| crystal | symmetry | case | functional | remark | result |
|---|---|---|---|---|---|
| cubic copper | Fm-3m, #225 | (111) cleavage through a layer of substitutional Ag on Cu sites, Γ_Ag = 18.09 nm⁻² (1 per primitive 2D cell), cell charge q = 0, cleaved between atomic planes spaced by 2.06 Å | RPBE on rescaled r2SCAN geometries | the same calculation in r2SCAN missed its lab check | segregation energy per Ag atom from the bulk to the relaxed fracture surface (negative for an embrittler) -0.30 eV; relative change in relaxed W_sep vs. the pure crystal -37.0 % |
| wurtzite gallium nitride | P6_3mc, #186 | Li_Ga–As_N pair, charge +1, spin 1/2, about C1 symmetry, nucleus: Ga with 4 N at 1.90 to 1.97 Å, 3.22 Å from the atom with the most spin | PBEsol on HSE06 geometries | a lower, rearranged state exists | ⁶⁹Ga nuclear quadrupole coupling eQV_zz/h -13.8 MHz; Voronoi spin population of the atom -0.001 electrons |
| atomic F adlayer on the Co/Si-terminated CoSi(100) surface | - | θ_F = 5.1 atoms/nm² | rev-vdW-DF2 | this method missed its lab check on pure metals; the clean slab may be magnetic | mean E_ads per F from HF(g) with release of ½ H2(g), negative for exothermic adsorption -1.10 eV |
| gaseous LaF | - | name: lanthanum monofluoride | binary-encounter-Bethe (BEB) theory on G0W0 levels//ωB97X-D3(BJ) | not checked against measurements; spin-contaminated | total ionization cross section at an incident electron energy of 50 eV 8.76 Å²; total ionization cross section at an incident electron energy of 70 eV 8.55 Å²; total ionization cross section at an incident electron energy of 100 eV 7.90 Å²; total ionization cross section at an incident electron energy of 200 eV 6.00 Å²; total ionization cross section at an incident electron energy of 500 eV 3.47 Å²; total ionization cross section at an incident electron energy of 1000 eV 2.10 Å² |
| amorphous In-Ga-Zn oxide (In:Ga:Zn = 1:4:1) | - | O atom (bonded to 3 Ga; 2.94 Å from the defect) at an O vacancy holding one H (charge +1; as H on metal; the missing O was bonded to 3 Ga; nearest metals Ga at 1.7 Å, Ga at 1.9 Å, Ga at 2.4 Å, Ga at 3.6 Å and Ga at 3.8 Å) | r2SCAN | not checked against measurements; a learned potential made the glass; without the cell's charged background, about 0.2 eV higher per unit of positive charge; with the core hole its sign may differ | initial-state O 1s core-level binding energy shift relative to the O average in the defect-free film -0.15 eV; initial-state O 1s core-level binding energy shift relative to the same atom in the defect-free structure 0.24 eV |
| m-zirconia | - | Si_Zr–Nb_Zr pair, charge -1, spin 1, about C1 symmetry, nucleus: Nb with 7 O at 2.15 to 2.30 Å, part of the defect and with the most spin | r2SCAN on HSE06 geometries | not checked against measurements | ⁹³Nb quadrupole coupling constant e²Qq/h -29.7 MHz |
| gas-phase formation of SiH2(OCH3)2 and SiH3OCH3 from SiH(OCH3)3 and SiH4 via ligand exchange | - | - | ωB97X-D3(BJ) | - | transition-state entropy at 298 K and 1 bar relative to the separated reactants, singlet path -171.2 J/(mol K); ZPVE correction to ΔH‡ (singlet path, separated-reactant reference) 11.6 kJ mol⁻¹ |
| Br-doped 2H-MoTe2 (P63/mmc) with 1% of Te sites substituted (2.6×10²⁰ cm⁻³) | - | bulk layered crystal, periodic array of neutral dopants, at the undoped r2SCAN+rVV10 lattice, a competing form, site symmetry 3m | r2SCAN+rVV10 | not checked against measurements | energy relative to the preferred form with site symmetry m 0.04 eV; mean radius R1 of the first coordination shell of Br 2.621 Å; off-site displacement of the bromine atom 0.13 Å |
| baddeleyite-type hafnium oxide | - | O_i–Ti_Hf pair, charge +1, spin 1/2, about C1 symmetry, nucleus: Hf with 8 O at 2.04 to 2.75 Å, 2.75 Å from the atom with the most spin | HSE06 | the isotropic part lacks core polarization | smallest-magnitude principal value of the ¹⁷⁷Hf hyperfine tensor 1.25 MHz; ¹⁷⁷Hf principal hyperfine coupling constant (middle by magnitude) 2.15 MHz; ¹⁷⁷Hf A-tensor eigenvalue of largest magnitude 6.25 MHz |
| hydroxylated wurtzite ZnO(0001), with 5.6 bridging OH per nm² | - | ordered monolayer of the aminosilane C10H17NSi (O-H* + R-SiMe2(NMe2) → O-SiMe2R* + HNMe2, R = phenyl), 2.22 molecules per nm², 2 per cell | optB88-vdW on rev-vdW-DF2 geometries | not checked against measurements; the polar slab has an unscreened field | energy change per molecule on reaction of the gas with the uncoated surface (negative if energy is released) -1.38 eV |
| reaction Ir(MeCp)(chd)* + O* → Ir(cyclo[CH2CHCHCHCHCH])(MeCp)* + OH* on Ir(100) | - | chd: 1,3-cyclohexadiene | RPBE//rev-vdW-DF2 | an adsorbate's ring lies on the surface, and has nearly left its metal; DFT didn't follow the whole path | barrier height from the separately adsorbed reactants 1.13 eV |
| first-order saddle point for water cleavage of the Zr-O bond of Zr(OH)3-OZr(OH)3 (a cluster model of ZrO2) in the aqueous phase | - | 4 further explicit waters, in pure water, hydrolysis; at this point: Zr-O breaks | B3LYP-D4/C-PCM | - | Zr–O distance to the leaving group 2.762 Å; magnitude of the imaginary wavenumber 79 1/cm |
| gaseous Ni(CH3N(CH3)NH)Cl | - | - | r2SCAN-D4//ωB97X-D3(BJ) | a ground state's spin is unsure | singlet–triplet gap (ES − ET) -11.0 kJ mol⁻¹ |
| 2H-aluminum nitride | - | Va_N–Be_Al pair, energetically preferred configuration in each charge state | r2SCAN | not checked against measurements | algebraically smallest eigenvalue of Pij, the elastic dipole tensor, in the +1 charge state with EF at the valence-band edge (positive if the crystal expands) -6.5 eV; intermediate principal value of the elastic dipole tensor (positive = expansive) for charge state +1, Fermi level at the VBM -1.8 eV; largest eigenvalue of the defect force-dipole tensor at charge +1, with the Fermi level at the valence band edge (positive when the defect expands the lattice) 3.6 eV |
| reaction Si(OH)3-SiF3 + OH⁻ (Si-Si cleavage, aqueous, Si cluster model) | - | extra explicit waters: 3, etchant: 1 M, mechanism: associative | ωB97M-V/C-PCM//B3LYP-D4 | this method missed its lab check; a lower path may exist | activation free energy at 25 °C (largest rise from the reactants or any earlier minimum) 78.9 kJ mol⁻¹ |
| diffusion of the pair of substitutional Sb and a vacancy on Si sites along the (112)[1-10] symmetric tilt grain boundary in C11b MoSi2 | - | - | RPBE | not checked against measurements | migration barrier along [1-10] 2.74 eV; migration barrier along [11-1] 3.92 eV; lowest activation energy for migration along the boundary minus that in the bulk 1.86 eV; migration barrier in the easiest direction minus the bulk's, plus the segregation energy -1.11 eV |